r2SCAN gives an O atom (bonded to 2 In and 2 Zn; 3.04 Å from the defect) at an O vacancy holding two H (charge 0; as two H on metals; the missing O was bonded to 2 In and 2 Ga; nearest metals Ga at 1.7 Å, Ga at 2.2 Å, In at 2.4 Å, In at 2.4 Å and Zn at 3.6 Å) in amorphous oxide with a metal composition of In:Ga:Zn = 4:2:3 (remark: not checked against measurements; a learned potential made the glass; with the core hole its sign may differ) an initial-state O 1s core-level binding energy shift relative to the O average in the defect-free film of 0.13 eV and an O 1s BE shift (initial state only, same atom, defective minus pristine) of 0.09 eV.
HSE06 (partly with r2SCAN force constants) + T-matrix and Boltzmann transport gives the Nb_Si defect in zinc-blende Ge0.5Si0.5 (ordered model, q = -1, spin moment 2 μB, without phonon-carrier scattering, n_def = 1×10²⁰ cm⁻³) (remark: the same calculation in r2SCAN missed its lab check on dopants that give free carriers; leaves out scattering by the defect's spin or reorientation; from a small supercell, whose images affect the defect strongly; the real, disordered material conducts heat much less well) a κ_lat(200 K) of 58.8 W/(m K), a κ_lat(400 K) of 34.6 W/(m K) and a κ_lat(600 K) of 26.2 W/(m K).